First-principles data

According to r2SCAN, MoW2Ta3 (space group No. 65) (under biaxial strain of +1% in the (100) plane) (remark: doubtful) has a strain energy E_s of 2.470 meV/atom. According to PET-OMat-S (machine-learned potential), Ni9Mn2Hf (space group No. 123) (ε_[100] = +0.75%, uniaxial) has a strain energy E_s of 0.297 meV/atom and a uniaxial stress (+ tensile, − compressive) of 1.108 GPa. At the PET-OMat-S (machine-learned potential) level, Al3In3P4As2 (space group No. 156) (under biaxial strain of +3% in the (0001) plane) shows a strain energy E_s of 18.14 meV/atom and an average in-plane stress (tensile positive) of 3.780 GPa. According to MACE-MPA-0 (machine-learned potential), Al4CO4 (space group No. 36) (ε_[100] = -1%, uniaxial) has a strain energy E_s of 0.844 meV/atom and a uniaxial stress (+ tensile, − compressive) of -2.140 GPa. According to PBEsol, Sc3AlN4 (space group P2/m) (-0.75% biaxial strain in the (100) plane) has a strain energy E_s of 1.924 meV/atom and an average in-plane stress (tensile positive) of -3.735 GPa. At the MACE-MPA-0 (machine-learned potential) level, Sn2Rh (space group No. 64) ((010) biaxial strain, ε_∥ = +2%, ε_⊥ = 0) shows a strain energy E_s of 10.27 meV/atom and an average in-plane stress (tensile positive) of 3.721 GPa. At the SevenNet-l3i5 (machine-learned potential) level, Sn2PbBaO6 (space group No. 25) (under biaxial strain of -4.5% in the (010) plane) shows a strain energy E_s of 56.77 meV/atom and an average in-plane stress (tensile positive) of -15.28 GPa. According to EAM (force field), Zr4Mg5 (space group No. 139) (under biaxial strain of -2% in the (110) plane) has a strain energy E_s of 5.379 meV/atom and an average in-plane stress (tensile positive) of -2.073 GPa. At the r2SCAN level, CuSc5Se6S2 (space group No. 160) (under biaxial strain of -1% in the (0001) plane) shows a strain energy E_s of 1.659 meV/atom and an average in-plane stress (tensile positive) of -1.080 GPa. According to OFR2, Al3FeSc4 (space group No. 123) (under biaxial strain of +0.8% in the (001) plane) (remark: doubtful) has a strain energy E_s of 0.786 meV/atom. According to PBEsol, GaLuB2O6 (space group No. 148) (under biaxial strain of +3% in the (0001) plane) (remark: doubtful: two programs disagree under PBEsol) has a strain energy E_s of 19.38 meV/atom. According to PET-OMat-S (machine-learned potential), Al4CuNi (space group No. 156) (under biaxial strain of -3% in the (10-10) plane) has a strain energy E_s of 15.15 meV/atom and an average in-plane stress (tensile positive) of -6.033 GPa. At the EAM (force field) level, Au5Mo (space group No. 10) (under biaxial strain of +1.6% in the (001) plane) shows a strain energy E_s of 1.475 meV/atom and an average in-plane stress (tensile positive) of 0.802 GPa. According to CHGNet 0.3.0 (machine-learned potential), rhombohedral CrLaO3 ((10-10) biaxial strain, ε_∥ = +3%, ε_⊥ = 0) has a strain energy E_s of 18.11 meV/atom and an average in-plane stress (tensile positive) of 8.370 GPa. According to LDA, SrGe2I6 (space group No. 12) (under biaxial strain of +2% in the (001) plane) has a strain energy E_s of 2.666 meV/atom and an average in-plane stress (tensile positive) of 0.575 GPa. According to MACE-MPA-0 (machine-learned potential), BaPbTa2O6 (space group P4/mmm) (-1% biaxial strain in the (001) plane) has a strain energy E_s of 2.896 meV/atom and an average in-plane stress (tensile positive) of -3.408 GPa. At the PET-OMAD-S+D3(BJ) (machine-learned potential) level, WCa2SeO8 (space group No. 13) (ε_[100] = +2.25%, uniaxial) shows a strain energy E_s of 1.643 meV/atom and a uniaxial stress (+ tensile, − compressive) of 1.902 GPa. According to LDA, InFe6Sb (space group No. 123) (under biaxial strain of +2.4% in the (001) plane) has a strain energy E_s of 5.628 meV/atom and an average in-plane stress (tensile positive) of 2.581 GPa. At the EAM (force field) level, Co (space group No. 225) (ε_[001] = -3%, uniaxial) shows a strain energy E_s of 4.614 meV/atom and a uniaxial stress (+ tensile, − compressive) of -4.005 GPa. According to rev-vdW-DF2, Ti2ZrSe5Te (space group P3m1) (+1.5% biaxial strain in the (0001) plane) has a strain energy E_s of 3.326 meV/atom and an average in-plane stress (tensile positive) of 1.562 GPa. According to CHGNet 0.3.0 (machine-learned potential), plattnerite (PbO2) (under biaxial strain of +3% in the (001) plane) has a strain energy E_s of 8.176 meV/atom and an average in-plane stress (tensile positive) of 2.604 GPa. At the PET-OMAD-S+D3(BJ) (machine-learned potential) level, AgCd2GaS4 (space group Pmn21) (-3.6% uniaxial strain along [001]) shows a strain energy E_s of 6.686 meV/atom and a uniaxial stress (+ tensile, − compressive) of -2.583 GPa. According to r2SCAN, ScNaCs2Cl6 double perovskite (space group No. 225) (under biaxial strain of -1% in the (001) plane) has a strain energy E_s of 0.949 meV/atom and an average in-plane stress (tensile positive) of -0.539 GPa. According to AM05, Sn4Si9C (space group Cm) (+1.6% uniaxial strain along [001]) has a strain energy E_s of 2.383 meV/atom and a uniaxial stress (+ tensile, − compressive) of 2.227 GPa. According to PBEsol, Zn2Hg2S3Te (space group No. 160) ((11-20) biaxial strain, ε_∥ = +1%, ε_⊥ = 0) has a strain energy E_s of 1.775 meV/atom and an average in-plane stress (tensile positive) of 1.301 GPa. According to MACE-MPA-0 (machine-learned potential), VNbF6 (space group No. 139) (under biaxial strain of +2% in the (110) plane) has a strain energy E_s of 8.602 meV/atom and an average in-plane stress (tensile positive) of 3.747 GPa. At the PBEsol level, orthorhombic In2Ba2O5 (under biaxial strain of +1% in the (001) plane) shows a strain energy E_s of 1.774 meV/atom and an average in-plane stress (tensile positive) of 1.770 GPa. At the BEEF-vdW level, MoO3 (space group No. 63) (ε_[010] = -1%, uniaxial) (remark: doubtful: it relaxed to a cell whose proportions differ from the given one's by over 8%) shows a strain energy E_s of 0.258 meV/atom and a uniaxial stress (+ tensile, − compressive) of -0.230 GPa. At the r2SCAN level, InAlGa4N6 (space group No. 146) (under biaxial strain of +2% in the (11-20) plane) shows a strain energy E_s of 10.43 meV/atom and an average in-plane stress (tensile positive) of 7.077 GPa. At the r2SCAN level, Cd3Hg2Se4Te (space group No. 44) ((100) biaxial strain, ε_∥ = +2%, ε_⊥ = 0) shows a strain energy E_s of 7.363 meV/atom and an average in-plane stress (tensile positive) of 2.013 GPa. According to GFN1-xTB (tight binding), GeSn11 (space group No. 157) ([0001], [1-100] shear strain component = +1.5%) has a strain energy E_s of 0.403 meV/atom and a stress in shear of 0.253 GPa. At the PET-MAD-S 1.6+D3(BJ) (machine-learned potential) level, Al2Cd2Se3Te2 (space group No. 164) (under biaxial strain of +3% in the (0001) plane) shows a strain energy E_s of 14.18 meV/atom and an average in-plane stress (tensile positive) of 2.715 GPa.